Computed values

* amorphous Ga-Zn oxide (Ga:Zn = 1:2), Zn atom (bonded to 3 O and 1 H; to 4 O without the defect; 1.68 Å from the defect) at interstitial H (charge -1; as H on metal; nearest metals Zn at 1.6 Å, Zn at 1.7 Å, Ga at 2.5 Å, Zn at 2.9 Å and Zn at 2.9 Å): LAK on r2SCAN geometries (remark: such values missed their lab check; a learned potential made the glass; usually not the lowest form at this charge; includes a lasting rearrangement of the glass) ⁶⁷Zn NQCC (C_Q) 19.6 MHz
* diamond-cubic Ge [Fd-3m], Mn on Ge's site, at the measured lattice, charge -1, spin 2, about Cs symmetry, nucleus: Mn with 4 Ge at 2.46 to 2.50 Å, part of the defect and with the most spin: PBEsol on HSE06 geometries (remark: not checked against measurements) ⁵⁵Mn quadrupole coupling constant C_Q 37.7 MHz